First-principles data

Compound  Space group  Method  Net magnetic moment [μB/atom]
Rb$_{3}$MnO$_{3}$  P2$_{1}$/c, no. 14  r2SCAN+U  0.00
RbCoHfS$_{3}$  P2$_{1}$/m, no. 11  r2SCAN  0.00
Eu$_{5}$Pt$_{4}$  Pnma, no. 62  r2SCAN  3.90
Sc$_{3}$Ga$_{3}$Al  C2/m, no. 12  r2SCAN  0.00
Cu3FeO6  Cmmm  r2SCAN+U  0.00
Ba$_{2}$OsOF$_{6}$  Cc, no. 9  r2SCAN  0.00
CuNiGeS$_{4}$  Imma, no. 74  r2SCAN  0.14
KOsH$_{2}$Br$_{8}$  P$\bar{1}$, no. 2  r2SCAN+rVV10  0.00